PBE predicts that PdSn [Pnma] has an electronic DOS in a window of about ±0.4 eV centered on the Fermi energy of 0.261 states/eV per atom. PBEsol predicts that a neutral H interstitial defect in HfN [I4/mmm] (32-atom simulation cell, -1% equibiaxial strain parallel to (001)) has an electronic DOS in a window of about ±0.4 eV centered on the Fermi energy of 0.275 states/eV per atom.